Calculated properties

Compound  Space group  System  Method  Remark  Result
MgAg2SnSe4  P-42m  +1.5% uniaxial strain along [001]  DFT (r2SCAN)  -  ΔE vs. the undeformed cell 0.518 meV/atom; uniaxial normal stress (compression negative) 0.414 GPa
HfSnO4  I41/a  -  DFT (r2SCAN)  doubtful: the cell and its end members may not have kept one structure  formation energy referenced to the P42/nmc phases of HfO₂ and SnO₂ -25.66 meV/atom
MgVN₂  R3̄m  -  DFT-PBEsol  -  V/N 9.0 Å^3/atom
Au₇Ga  Fm3̄m  -  DFT-PBEsol  -  bulk modulus B0 162 GPa